crystal & space group & method & density [g/cc] & formation energy ΔE$_{cp}$ relative to the most competing phases [meV atom⁻¹] & cohesive energy [eV/atom] \\
\hline
Mg$_{2}$CdZnS$_{4}$ & I$\bar{4}$2m & r2SCAN+rVV10 & 3.31 & 36 & 3.62 \\